Calculated properties

With transition-state theory on HSE06-D3(BJ)//r2SCAN+rVV10, we obtain for the reaction AsH3(g) + H* → AsH2* + H2(g) (exchange with a surface group; the two bonds swap partners) at a surface Si atom at a step's edge on H-terminated Si(001)-(2×1) with nonrebonded SB steps (4.73 nm² slab cell) (remark: not checked against measurements) a log10 k (s⁻¹) for barrier crossing from the adsorbed state, 800 °C of 2.5.
With transition-state theory on HSE06-D3(BJ)//r2SCAN+rVV10, we obtain for the reaction O-SiMe3* + H2O → O-H* + SiMe3(OH) (inhibitor's displacement; following O-H* + SiMe3(NMe2) → O-SiMe3* + HNMe2; the grafted Si is bonded to one O of the surface) on hydroxylated (101) surface of α-cristobalite SiO2, 4.9 OH nm⁻², all single silanols (1.63 nm² slab cell) (remark: not checked against measurements) a log10 k (s⁻¹) for barrier crossing from the adsorbed state, 300 °C of -3.8 and a log10 k (s⁻¹) for barrier crossing from the adsorbed state, 400 °C of -1.5.
Calculations on the reaction Cl* + H* → HCl(g) (recombinative desorption) at neighbouring atoms of two dimers in one row (Ge-Cl and Ge-H) on otherwise clean Si(001)-(2×1) with a Ge top layer (2.36 nm² slab cell) with transition-state theory on HSE06-D3(BJ)//r2SCAN+rVV10 (remark: r2SCAN+rVV10 missed its lab check on barriers; the products lie above the transition state) yield a log k (base 10, s⁻¹), 400 °C of 3.5, a log k (base 10, s⁻¹), 600 °C of 5.7, a log k (base 10, s⁻¹), 800 °C of 7.0 and a log k (base 10, s⁻¹), 1000 °C of 8.0.